{"formula": "TaTcIrAl", "sg": "P42/mmc", "xc": "optB88-vdW", "remark": "doubtful: it includes the strain energy of another functional's geometry", "energy relative to the F-43m ordering [meV atom⁻¹]": 55.80}
{"formula": "Al3Fe2Ce", "sg": "P6/mmm, hexagonal", "xc": "r²SCAN", "remark": "doubtful", "density of states N(E) averaged over approximately EF ± 0.4 eV [states/eV per atom]": 1.016, "maximum site-projected spin moment [μ_B]": 2.624}
{"formula": "WZr8", "sg": "I4/mmm, tetragonal", "xc": "PBEsol", "density of states N(E) averaged over approximately EF ± 0.2 eV [states/eV per atom]": 1.526}
{"formula": "MnCo4Fe", "sg": "P6/mmm, hexagonal", "xc": "PET-OMat-S (machine-learned potential)", "remark": "doubtful: the cell is unstable against strain in DFT", "Hill shear modulus [GPa]": 64.97, "isotropic Young's modulus in the Voigt–Reuss–Hill (VRH) scheme [GPa]": 164.5, "elastic stiffness coefficient c11 [GPa]": 239.5, "elastic stiffness coefficient c12 [GPa]": 83.84, "elastic stiffness coefficient c13 [GPa]": 32.37, "elastic stiffness coefficient c33 [GPa]": 279.0}
{"formula": "Au5CaGe2", "sg": "Immm, orthorhombic", "xc": "OFR2", "remark": "doubtful: it includes the strain energy of another functional's geometry", "E_form [eV per atom]": -0.3}
{"formula": "SnTeS4", "sg": "P2/m, monoclinic", "xc": "r2SCAN+D3(BJ)", "E_form [eV per atom]": -0.3}
{"formula": "TaRuCa2O6", "sg": "C2/m, monoclinic", "xc": "r²SCAN", "ρ [g/cm3]": 6.371, "avg. NN distance rNN [Å]": 2.058, "a-axis length [Å]": 9.509, "unit-cell edge length b [Å]": 5.547, "c-axis lattice parameter [Å]": 5.571, "lattice angle β of the conventional cell [°]": 125.6}
{"formula": "Cd5MgSe6", "sg": "P-62m, hexagonal", "xc": "PET-OMat-S (machine-learned potential)", "E_form [eV per atom]": -0.6}
{"formula": "Fe4Al3Ge", "sg": "P4/mmm", "xc": "optB86b-vdW", "calculated E_gap [eV]": 0.0}
{"formula": "SnBa", "sg": "P4/mmm, tetragonal", "xc": "TPSS", "remark": "doubtful", "density of states N(E) averaged over approximately EF ± 0.2 eV [states/eV per atom]": 0.493, "mean Fermi velocity ⟨vF⟩ [10⁵ m/s]": 7.532}
{"formula": "ordered CoSe0.5S0.5", "sg": "P-3m1, trigonal", "xc": "r²SCAN", "mean atomic volume [Å³ per atom]": 13}
{"formula": "PbSnGe4Si10", "sg": "Amm2, orthorhombic", "case": "-0.75% isotropic strain within the (010) plane", "xc": "GFN1-xTB (tight binding)", "elastic strain energy [meV atom⁻¹]": 1.063, "avg. in-plane stress (+ = tension) [GPa]": -0.969}
{"formula": "Ni4Ru5Nb3", "sg": "Pmmm, orthorhombic", "case": "-1% isotropic strain within the (100) plane", "xc": "HSE06", "calculated E_gap [eV]": 0.0}
{"formula": "CrRbSe2", "sg": "C2/c, monoclinic", "xc": "r²SCAN", "E_form [eV per atom]": -1.0}
{"formula": "AlIrTiCa", "sg": "F-43m, cubic", "xc": "PBEsol", "mean atomic volume [Å³ per atom]": 16}
{"formula": "BaPb3S4", "sg": "Cmmm", "xc": "PBEsol", "ΘD (elastic) [K]": 226.7}